DFT (r2SCAN) gives In5Ga2Sn4 (P2/m) an ε$_{2}$ at 0.5 eV excluding the intraband (Drude) term of 283, an ε$_{2}$ at 0.75 eV excluding the intraband (Drude) term of 157, an ε$_{2}$ at 1 eV excluding the intraband (Drude) term of 100, an ε$_{2}$ at 1.25 eV excluding the intraband (Drude) term of 59, an ε$_{2}$ at 1.5 eV excluding the intraband (Drude) term of 40 and an ε$_{2}$ at 2 eV excluding the intraband (Drude) term of 20.

DFT (r2SCAN) gives HfPt$_{6}$Sn (P4/mmm) an ε$_{2}$ at 3 eV excluding the intraband (Drude) term of 21 and an ε$_{2}$ at 5 eV excluding the intraband (Drude) term of 10.

DFT (r2SCAN) predicts that BaIr$_{2}$Ga$_{9}$ (P6/mmm) has an ε$_{2}$ at 3 eV excluding the intraband (Drude) term of 18 and an ε$_{2}$ at 5 eV excluding the intraband (Drude) term of 7.9.

DFT (r2SCAN) gives GdZrAu$_{2}$Ga$_{2}$ (P-6m2) an ε$_{2}$ at 3 eV excluding the intraband (Drude) term of 15 and an ε$_{2}$ at 5 eV excluding the intraband (Drude) term of 9.2.

DFT (r2SCAN) gives LaPdAu$_{2}$Zn$_{2}$ (Cmmm) an ε$_{2}$ at 0.5 eV excluding the intraband (Drude) term of 92, an ε$_{2}$ at 0.75 eV excluding the intraband (Drude) term of 52, an ε$_{2}$ at 1 eV excluding the intraband (Drude) term of 26, an ε$_{2}$ at 1.25 eV excluding the intraband (Drude) term of 16, an ε$_{2}$ at 1.5 eV excluding the intraband (Drude) term of 14 and an ε$_{2}$ at 2 eV excluding the intraband (Drude) term of 7.9.

DFT (r2SCAN) gives BaSrGe$_{3}$ (Cmmm) an ε$_{2}$ at 0.5 eV excluding the intraband (Drude) term of 6.3, an ε$_{2}$ at 0.75 eV excluding the intraband (Drude) term of 7.0, an ε$_{2}$ at 1 eV excluding the intraband (Drude) term of 13, an ε$_{2}$ at 1.25 eV excluding the intraband (Drude) term of 15, an ε$_{2}$ at 1.5 eV excluding the intraband (Drude) term of 13 and an ε$_{2}$ at 2 eV excluding the intraband (Drude) term of 11.

DFT (r2SCAN) predicts that La$_{2}$Pd$_{5}$Zn$_{3}$ (Ibam) has an ε$_{2}$ at 0.5 eV excluding the intraband (Drude) term of 75, an ε$_{2}$ at 0.75 eV excluding the intraband (Drude) term of 48, an ε$_{2}$ at 1 eV excluding the intraband (Drude) term of 33, an ε$_{2}$ at 1.25 eV excluding the intraband (Drude) term of 25, an ε$_{2}$ at 1.5 eV excluding the intraband (Drude) term of 21 and an ε$_{2}$ at 2 eV excluding the intraband (Drude) term of 16.

DFT (r2SCAN) gives Mg$_{2}$Rh$_{5}$AgB$_{2}$ (P4/mbm) an ε$_{2}$ at 3 eV excluding the intraband (Drude) term of 11 and an ε$_{2}$ at 5 eV excluding the intraband (Drude) term of 6.9.

DFT (r2SCAN) gives La$_{3}$Cu$_{4}$Sb$_{4}$O$_{2}$ (I4/mmm) an ε$_{2}$ at 0.5 eV excluding the intraband (Drude) term of 13, an ε$_{2}$ at 0.75 eV excluding the intraband (Drude) term of 24, an ε$_{2}$ at 1 eV excluding the intraband (Drude) term of 13, an ε$_{2}$ at 1.25 eV excluding the intraband (Drude) term of 5.7, an ε$_{2}$ at 1.5 eV excluding the intraband (Drude) term of 9.3 and an ε$_{2}$ at 2 eV excluding the intraband (Drude) term of 14.

DFT (r2SCAN) predicts that Sr$_{2}$Rh$_{5}$Ge$_{4}$ (Fmmm) has an ε$_{2}$ at 0.5 eV excluding the intraband (Drude) term of 56, an ε$_{2}$ at 0.75 eV excluding the intraband (Drude) term of 34, an ε$_{2}$ at 1 eV excluding the intraband (Drude) term of 28, an ε$_{2}$ at 1.25 eV excluding the intraband (Drude) term of 23, an ε$_{2}$ at 1.5 eV excluding the intraband (Drude) term of 15 and an ε$_{2}$ at 2 eV excluding the intraband (Drude) term of 12.

DFT (r2SCAN) gives MgTiRhZn (P4mm) an ε$_{2}$ at 3 eV excluding the intraband (Drude) term of 20 and an ε$_{2}$ at 5 eV excluding the intraband (Drude) term of 9.1.

DFT (r2SCAN) gives Mg2RhIn2 (Ibam) an ε$_{2}$ at 0.5 eV excluding the intraband (Drude) term of 88, an ε$_{2}$ at 0.75 eV excluding the intraband (Drude) term of 71, an ε$_{2}$ at 1 eV excluding the intraband (Drude) term of 53, an ε$_{2}$ at 1.25 eV excluding the intraband (Drude) term of 29, an ε$_{2}$ at 1.5 eV excluding the intraband (Drude) term of 21 and an ε$_{2}$ at 2 eV excluding the intraband (Drude) term of 17.

DFT (r2SCAN) predicts that WNi$_{3}$Rh (P2$_{1}$/m) has an ε$_{2}$ at 3 eV excluding the intraband (Drude) term of 28 and an ε$_{2}$ at 5 eV excluding the intraband (Drude) term of 9.6.

DFT (r2SCAN) predicts that aluminum (Al) has an ε$_{2}$ at 3 eV excluding the intraband (Drude) term of 7.9 and an ε$_{2}$ at 5 eV excluding the intraband (Drude) term of 1.5.

r2SCAN+rVV10 predicts that Ca$_{3}$Pd$_{2}$Sb$_{4}$ (C2/m) has an ε$_{2}$ at 3 eV excluding the intraband (Drude) term of 11 and an ε$_{2}$ at 5 eV excluding the intraband (Drude) term of 7.7.

DFT (r2SCAN) predicts that EuPt$_{4}$B (P6/mmm) has an ε$_{2}$ at 3 eV excluding the intraband (Drude) term of 14 and an ε$_{2}$ at 5 eV excluding the intraband (Drude) term of 5.6.

DFT (r2SCAN) gives Ba$_{2}$Pt$_{4}$ZnGe$_{3}$ (P-4m2) an ε$_{2}$ at 0.5 eV excluding the intraband (Drude) term of 69, an ε$_{2}$ at 0.75 eV excluding the intraband (Drude) term of 43, an ε$_{2}$ at 1 eV excluding the intraband (Drude) term of 27, an ε$_{2}$ at 1.25 eV excluding the intraband (Drude) term of 18, an ε$_{2}$ at 1.5 eV excluding the intraband (Drude) term of 17 and an ε$_{2}$ at 2 eV excluding the intraband (Drude) term of 12.

DFT (r2SCAN) predicts that Sc$_{4}$CCl$_{5}$ (C2/m) has an ε$_{2}$ at 3 eV excluding the intraband (Drude) term of 2.1 and an ε$_{2}$ at 5 eV excluding the intraband (Drude) term of 3.0.

DFT (r2SCAN) predicts that Ni$_{4}$In$_{3}$Ga$_{2}$ (C2/m) has an ε$_{2}$ at 3 eV excluding the intraband (Drude) term of 14 and an ε$_{2}$ at 5 eV excluding the intraband (Drude) term of 9.2.

DFT (r2SCAN) gives HfTi$_{5}$C$_{5}$ (C2/m) an ε$_{2}$ at 0.5 eV excluding the intraband (Drude) term of 35, an ε$_{2}$ at 0.75 eV excluding the intraband (Drude) term of 23, an ε$_{2}$ at 1 eV excluding the intraband (Drude) term of 25, an ε$_{2}$ at 1.25 eV excluding the intraband (Drude) term of 23, an ε$_{2}$ at 1.5 eV excluding the intraband (Drude) term of 25 and an ε$_{2}$ at 2 eV excluding the intraband (Drude) term of 16.

DFT (r2SCAN) predicts that Li5Au5Ge2 (R-3m) has an ε$_{2}$ at 3 eV excluding the intraband (Drude) term of 9.8 and an ε$_{2}$ at 5 eV excluding the intraband (Drude) term of 4.6.

DFT (r2SCAN) gives Mg$_{3}$PdBi (P2$_{1}$/m) an ε$_{2}$ at 3 eV excluding the intraband (Drude) term of 16 and an ε$_{2}$ at 5 eV excluding the intraband (Drude) term of 5.3.

DFT (r2SCAN) predicts that BaCaSn3 (Cmcm) has an ε$_{2}$ at 0.5 eV excluding the intraband (Drude) term of 16, an ε$_{2}$ at 0.75 eV excluding the intraband (Drude) term of 20, an ε$_{2}$ at 1 eV excluding the intraband (Drude) term of 20, an ε$_{2}$ at 1.25 eV excluding the intraband (Drude) term of 16, an ε$_{2}$ at 1.5 eV excluding the intraband (Drude) term of 18 and an ε$_{2}$ at 2 eV excluding the intraband (Drude) term of 13.

DFT (r2SCAN) gives Sc₃AgN (P4/mbm) an ε$_{2}$ at 3 eV excluding the intraband (Drude) term of 7.4 and an ε$_{2}$ at 5 eV excluding the intraband (Drude) term of 7.4.

DFT (r2SCAN) predicts that Ba2Pt3 (Cmce) has an ε$_{2}$ at 0.5 eV excluding the intraband (Drude) term of 24, an ε$_{2}$ at 0.75 eV excluding the intraband (Drude) term of 19, an ε$_{2}$ at 1 eV excluding the intraband (Drude) term of 16, an ε$_{2}$ at 1.25 eV excluding the intraband (Drude) term of 17, an ε$_{2}$ at 1.5 eV excluding the intraband (Drude) term of 19 and an ε$_{2}$ at 2 eV excluding the intraband (Drude) term of 13.

DFT (r2SCAN) gives Sr$_{2}$Zn$_{3}$Al$_{4}$Si (P-4m2) an ε$_{2}$ at 3 eV excluding the intraband (Drude) term of 20 and an ε$_{2}$ at 5 eV excluding the intraband (Drude) term of 4.9.

DFT (r2SCAN) predicts that Y$_{6}$Ni$_{2}$Rh (Immm) has an ε$_{2}$ at 0.5 eV excluding the intraband (Drude) term of 72, an ε$_{2}$ at 0.75 eV excluding the intraband (Drude) term of 41, an ε$_{2}$ at 1 eV excluding the intraband (Drude) term of 25, an ε$_{2}$ at 1.25 eV excluding the intraband (Drude) term of 26, an ε$_{2}$ at 1.5 eV excluding the intraband (Drude) term of 27 and an ε$_{2}$ at 2 eV excluding the intraband (Drude) term of 21.

DFT (r2SCAN) gives ScSn (Cmcm) an ε$_{2}$ at 0.5 eV excluding the intraband (Drude) term of 24, an ε$_{2}$ at 0.75 eV excluding the intraband (Drude) term of 24, an ε$_{2}$ at 1 eV excluding the intraband (Drude) term of 22, an ε$_{2}$ at 1.25 eV excluding the intraband (Drude) term of 18, an ε$_{2}$ at 1.5 eV excluding the intraband (Drude) term of 15 and an ε$_{2}$ at 2 eV excluding the intraband (Drude) term of 14.

DFT (r2SCAN) gives MgIn$_{4}$Ga (C2/m) an ε$_{2}$ at 3 eV excluding the intraband (Drude) term of 4.6 and an ε$_{2}$ at 5 eV excluding the intraband (Drude) term of 0.93.

DFT (r2SCAN) gives Ni5Cu (Cmmm) an ε$_{2}$ at 0.5 eV excluding the intraband (Drude) term of 95, an ε$_{2}$ at 0.75 eV excluding the intraband (Drude) term of 50, an ε$_{2}$ at 1 eV excluding the intraband (Drude) term of 39, an ε$_{2}$ at 1.25 eV excluding the intraband (Drude) term of 32, an ε$_{2}$ at 1.5 eV excluding the intraband (Drude) term of 25 and an ε$_{2}$ at 2 eV excluding the intraband (Drude) term of 19.

DFT (r2SCAN) gives Ba$_{4}$Ni$_{3}$C$_{5}$ (C2/m) an ε$_{2}$ at 3 eV excluding the intraband (Drude) term of 6.1 and an ε$_{2}$ at 5 eV excluding the intraband (Drude) term of 3.6.

DFT (r2SCAN) gives Ac$_{2}$Au$_{3}$Al$_{4}$Sn (P-4m2) an ε$_{2}$ at 3 eV excluding the intraband (Drude) term of 18 and an ε$_{2}$ at 5 eV excluding the intraband (Drude) term of 6.0.